Simulation summary

[r2SCAN meta-GGA] intermetallic MnAl4 [#8]: elastic constant (C11) = 211 GPa, elastic constant (C12) = 52.4 GPa, elastic constant (C13) = 29.7 GPa, elastic constant (C22) = 180 GPa, elastic constant (C23) = 36.0 GPa, elastic constant (C33) = 207 GPa
[r2SCAN+rVV10] rubidium copper bismuth arsenide Rb4Cu2BiAs [#38]: volume = 34 Å³/atom
[r2SCAN meta-GGA] barium palladium silicide BaPdSi2 [#63]: energy of formation = -0.5 eV/atom
[r2SCAN meta-GGA] intermetallic Y3ScAg2 [#123]: log moment slope with log volume = -0.09, hydrostatic bulk modulus = 60.1 GPa
[r2SCAN meta-GGA] Ti4Cu2O [Fd-3m]: magnetisation = 0.28 T, spin polarisation at Fermi level = -23 %
[r2SCAN meta-GGA] intermetallic Mn3Pd3Au2 [#47]: plasma frequency = 3.72 eV, rms Fermi velocity = 6.25 ×10⁵ m/s, resistivity times mean free path = 24.3 ×10⁻¹⁶ Ω m², lowest plasma frequency = 2.98 eV, highest plasma frequency = 4.05 eV, resistivity times mean free path along best axis = 20.3 ×10⁻¹⁶ Ω m²
[r2SCAN meta-GGA] platinum silicide PtSi [#166]: mean Bader charge (Pt) = -1.66 e, mean Bader charge (Si) = 1.66 e
[r2SCAN meta-GGA] Au7In2Bi [Cmmm]: states at the Fermi level = 0.33 per eV per atom